DFT results

- Al₅₃SbN₅₄ (R3, No. 146): DFT-HSE06 computed electronic band gap E_g with SOC included 3.12 eV
- Ga16Ge7CS8 (I-4): r²SCANh computed electronic band gap E_g with SOC included 1.55 eV, ρ 4.65 g/cm³, energy relative to the most stable decomposition products 48 meV/atom
- Ir₆GaY₁₇O₃₆ (P1, No. 1): r²SCANh computed electronic band gap E_g with SOC included 3.21 eV, ρ 6.82 g/cm³, energy relative to the most stable decomposition products 75 meV/atom
- La12Bi3PaO28 (C2/m): r²SCANh computed electronic band gap E_g with SOC included 2.99 eV, ρ 7.01 g/cm³, energy relative to the most stable decomposition products 2 meV/atom
- Sc₁₀Se₁₉ (P4₂/n, No. 86): r²SCANh computed electronic band gap E_g with SOC included 0.52 eV, ρ 5.43 g/cm³, energy relative to the most stable decomposition products 174 meV/atom
- BeZn₇Mg₂₄Te₃₂ (P-43m, No. 215): HSEsol computed electronic band gap E_g with SOC included 2.48 eV, ρ 4.21 g/cm³, energy relative to the most stable decomposition products 18 meV/atom
- ordered BiTa₀.₀₆₂₅Nb₀.₉₃₇₅O₄ (P1, No. 1): DFT-HSE06 computed electronic band gap E_g with SOC included 3.59 eV
- Cu₉SbAs₂S₁₂ (I-42m, No. 121): DFT-HSE06 computed electronic band gap E_g with SOC included 0.60 eV